Simulation summary

We ran r²SCAN on Mg7Se5Te2 (R3m) ([11-20] axis strained uniaxially by +2%) and found that its conduction-band effective mass is 0.22 m_0.
When Sn4HfS4Se6 (P3m1) (lattice fixed to that of Sn4GeS4Se6) is calculated with r2SCAN+D3(BJ), the conduction-band effective mass is 0.43 m_0.